Li and Hf co-doped wurtzite AlN (12.5% and 25% of cation sites, respectively), stress-free, one quasi-random Al30Hf12Li6N48 cell, single domain by DFT-PBEsol (remark: the same calculation in r2SCAN+rVV10 missed its lab check) -> piezoelectric constant d33 63.4 pm/V, piezoelectric constant d31 -21.4 pm/V, piezoelectric constant d15 -1.9 pm/V, piezoelectric constant d33,f of a clamped film (along c) 25.71 pm/V
gas-phase dissociative ionization e⁻ + i-C3F7 → CF3CCF3 + F⁺ + 2 e⁻, parent molecule: heptafluoroisopropyl radical by ωB97M-V//ωB97X-D3(BJ) (remark: not checked against measurements) -> thermochemical threshold energy at 0 K 22.62 eV
ZnF2 (110), reaction Zn* + 2 F* + Si(CH3)3(OCH3)(g) → Zn vacancy + ZnF(OCH3)(g) + SiF(CH3)3(g) at a top Zn atom (originally bonded to 5 F), 1.65 nm² cell by ωB97M-V//r²SCAN+rVV10 (remark: r2SCAN+rVV10 missed its lab check on which materials etch) -> overall reaction energy per atom removed 3.73 eV
one CO molecule on free-standing monolayer h-BN with a six-atom hole (one ring) whose 6 rim atoms each carry one H, at the transition state for passing through by HSE06-D3(BJ) on r²SCAN+rVV10 geometries -> computed gap between the filled and empty levels at Γ (in a periodic sheet of 72 atoms) 4.65 eV
CH2* on CH3-precovered Rh(111), 7.9 CH3 nm⁻², 1.01 nm² cell by r²SCAN+rVV10//rev-vdW-DF2 (remark: the same calculation in rev-vdW-DF2 missed its lab check on clean surfaces; the layer rearranges into a higher form than its reference, and a lower one may exist; the search may have missed a lower arrangement of the layer; the slab's lower magnetic state isn't used) -> formation energy (against CH4(g) and H2(g)) 1.68 eV, change in adsorption energy from the clean surface (positive if weaker) 1.06 eV
dissociation of adsorbed POF3 into adsorbed PF3 and O on Ru(0001) by harmonic transition-state theory on rev-vdW-DF2 (remark: this method missed its lab check on barriers) -> log10 of the forward rate constant in s⁻¹ (200 °C) 12.6, log10 of the forward rate constant in s⁻¹ (300 °C) 12.7, log10 of the forward rate constant in s⁻¹ (400 °C) 12.7, log10 of the backward rate constant in s⁻¹ (300 °C, per site at unit coverages) 2.4, log10 of the reaction probability per collision from the gas (300 °C) 0.0
self-trapped-hole peroxide center with net charge +2 in amorphous In-Zn mixed oxide ([In]:[Zn] = 2:1), mean over sites at the top of the valence band by DD-PBE0 (remark: a learned potential made the glass; not checked against measurements, and a related check on crystals missed) -> transition level below conduction band (+2/0) 1.38 eV, transition level above valence band (+2/0) 1.18 eV
a-InGaZnO4 cooled at a rate of 3 × 10¹² K/s, Zn atom (bonded to 4 O at 1.93 to 1.96 Å), defect-free, quenched sample 1 by r²SCAN with semicore states (remark: such values missed their lab check; a learned potential made the glass; the sign means little, as η is near 1) -> quadrupole coupling C_Q of ⁶⁷Zn -14.8 MHz
monoclinic (P21/c) HfO2 with Al on 12.5% of the cation sites and compensating vacancies on 3.12% of the O sites, with the dopants filling adjacent cation planes in turn, normal to the polar phase's c axis, stress-free, Hf28Al4O62 cell by DFT-PBEsol (remark: not checked against measurements) -> shortest edge of the pseudocubic cell 5.080 Å, middle edge of the pseudocubic cell 5.104 Å, longest edge of the pseudocubic cell 5.287 Å
amorphous SiO2 with 4.1 OH/nm², reaction O-H* + Ru(EtCp)2 → O-Ru(EtCp)* + EtCpH (Ru(EtCp)2 = bis(ethylcyclopentadienyl)ruthenium) at a full inhibitor layer of 1,3-dimethylimidazol-2-ylidene (bound by IMe + H* → C5H9N2*; 0.7 per nm²), 1.45 nm² cell by rev-vdW-DF2//r²SCAN+rVV10 (remark: not checked against measurements; one patch of a glass that a learned potential made; the slab has a lower form) -> transition-state energy (relative to the separated reactants) 1.08 eV, activation barrier (from the adsorbed state) 1.96 eV, reaction energy (from the separated reactants to the adsorbed products) 0.11 eV, reaction energy (from the separated reactants to the separated products) 1.88 eV
dissociative attachment process e + SbHF2 → F + SbHF⁻ in the gas phase by B2GP-PLYP-D3(BJ)//ωB97X-D3(BJ) (remark: not checked against measurements) -> thermochemical threshold energy at 0 K 3.29 eV
Si2CN4 in Aea2, As on N's site, on the 8b site with 1 C neighbours at a mean 1.21 Å by DD-RSH-CAM (remark: this charge state isn't settled) -> distance from the As atom to its nearest neighbour, C (charge +2) 1.91 Å, displacement of the As atom from the lattice site (charge +2) 1.40 Å, distance from the As atom to its nearest neighbour, C (charge +1) 1.82 Å, displacement of the As atom from the lattice site (charge +1) 1.11 Å, distance from the As atom to its nearest neighbour, C (charge 0) 1.78 Å, displacement of the As atom from the lattice site (charge 0) 1.01 Å
rutile SnO2, lithium replacing tin, charge -3, no free-carrier scattering, averaged over directions by PBEsol (partly with r²SCAN force constants) + T-matrix and Boltzmann transport (remark: the same calculation in r2SCAN missed its lab check on dopants that give free carriers; the defect's scattering is probably a little low) -> threshold defect concentration (lowering the lattice thermal conductivity at 300 K by 10%) 1.7e+19 cm⁻³, threshold defect concentration (lowering the lattice thermal conductivity at 300 K by 50%) 2.3e+20 cm⁻³
Co in P6_3/mmc, #194, unsupported 0.2-nm-thick nanosheet with (0001) faces, made, 1 atomic layer by r²SCAN on rescaled PBEsol geometries -> largest atomic magnetic moment 2.03 μB, net sum of the atomic magnetic moments (per 1-atom cell) 2.03 μB
Mo (110), bare, reaction [O]* + Mo(CO)6 → [O]Mo(CO)5* + CO at a full inhibitor layer of butanoic acid (bound by nPrCOOH → C4H7O* + O* + ½ H2; 3.9 per nm²), 1.54 nm² cell, gas at 10 Pa by transition-state theory on r²SCAN+rVV10 (remark: not checked against measurements; an unconfirmed saddle; with estimated vibrations) -> Arrhenius activation energy of the reaction from the adsorbed state (250 °C) 1.49 eV, log10 of the prefactor of the reaction from the adsorbed state in s⁻¹ (250 °C) 9.0, log10 of the rate constant of the reaction from the adsorbed state in s⁻¹ (250 °C) -5.4, log10 of the reverse rate constant in s⁻¹ (250 °C) 7.3, log10 of the reaction probability per collision (250 °C) -18.1
cyclo[CH(SiCl3)CHCHCHCH] adsorbed on Si-terminated PtSi(011) (axes b < a < c) by rev-vdW-DF2 (remark: this method missed its lab check) -> adsorption energy (negative if bound) -2.15 eV, formation energy (against HCl(g), SiH4(g), CH4(g) and H2(g)) 1.29 eV
amorphous In-Ga-Zn-O (In:Ga:Zn = 2:2:1), O atom (bonded to 2 In and 1 Ga at 1.95 to 2.27 Å), defect-free, quenched sample 7 by DFT-r2SCAN (remark: such values missed their lab check; a learned potential made the glass) -> quadrupole coupling C_Q of ¹⁷O 3.37 MHz, field-gradient asymmetry η 0.45
N_O defect in a-In-Ga-Zn-O with a cation ratio of In:Ga:Zn = 2:1:2, at an O site originally bonded to Ga at 1.94 Å, Zn at 1.98 Å, Zn at 1.99 Å, In at 2.22 Å, Fermi level at the conduction band minimum, against ½N2 and ½O2 by DFT-HSE06 (remark: a learned potential made the glass; not checked against measurements, and a related check on crystals missed; a single hole may be bound too weakly; one site in one model; includes a lasting rearrangement of the glass) -> formation energy (charge 0) 4.93 eV
diamond cubic Si in Fd-3m, interstitial Mn by DFT-HSE06 -> distance from the Mn atom to its nearest neighbour, Si (charge +2) 2.46 Å, distance from the Mn atom to its nearest neighbour, Si (charge +1) 2.40 Å, distance from the Mn atom to its nearest neighbour, Si (charge 0) 2.39 Å
two-atom system of uncharged Ar and Ru in free space, lowest electronic state found, spin-unrestricted by scalar-relativistic Hartree-Fock (remark: unlike r2SCAN's) -> net number of unpaired spins (1 Å apart) 0.00, net number of unpaired spins (1.8 Å apart) 4, net number of unpaired spins (2 Å apart) 4
zinc-blende SiGe, hydrogen interstitial, an ordered alloy, charge 0, spin 1/2, about C3v symmetry, nucleus: Si with 1 H at 1.58 Å and 4 Ge at 2.39 to 2.75 Å, 2.75 Å from the atom with the most spin by r²SCAN on HSE06 geometries (remark: this charge is never the stable one; probably depends on the cell's size; sensitive to the k-mesh; rough, as it's sensitive to the k-mesh; the isotropic part lacks core polarization) -> isotropic ²⁹Si hyperfine coupling a -2.37 MHz, axial ²⁹Si hyperfine coupling b (A∥ = a + 2b) 1.11 MHz
an N dangling bond (backed by two Si) with added F near the interface of Si4O5N2 on Si(001), 3.7 Å into the amorphous Si4O5N2 from interface 2 by HISS (remark: one site in one model; the site was built around H, so may be tight; a lower structure may be missing; not checked against measurements) -> passivation reaction energy (negative if exothermic) exchanging atoms with F2 molecules (Fermi level at mid-gap of Si) -1.64 eV, passivation reaction energy (negative if exothermic) from HF, releasing 1/2 H2 (Fermi level at mid-gap of Si) 1.40 eV
MgO in Fm-3m, Os on Mg's site, in its lowest form at each charge by DFT-HSE06 (remark: not checked against measurements) -> isotropic principal value of the elastic dipole (positive if it expands the crystal) (charge 0) 1.9 eV
polar Pca2₁ HfO2 with cation-site Y and anion-site F fractions of 3.12% and 1.56% respectively, stress-free, one quasi-random Hf31YO63F cell by r²SCAN+rVV10 -> effective coordination number of Y 6.9, mean bond length of Y 2.244 Å, effective coordination number of Hf 6.8, mean bond length of Hf 2.132 Å, effective coordination number of O 3.4, mean bond length of O 2.133 Å